Computed values

Task: estimate the DFT (PBEsol) result for ThSi2-type YSi₂ (-3% uniaxial strain parallel to [100]).
Answer: lowest optical phonon at the zone centre (negative if imaginary) 97.78 cm⁻¹

Task: estimate the DFT (PBEsol) result for Li₂HgS₂ (space group I4/mmm, no. 139).
Answer: hole mass (harmonic mean over directions) 0.708 m_e